1. LaIrAuSn2 intermetallic (P2_1/m), 193Ir Mössbauer effect: r²SCAN isomer shift against Ir metal (Ir) 0.10 mm/s